r2SCAN run on PbHgMg4Se4Te2 (Cm) (remark: doubtful) finished: mean electron mass = 0.26 m_e